- MgHgC4N4S4 in I-4: rVV10 (remark: doubtful) directionally averaged hole effective mass (harmonic mean) 2.937 m0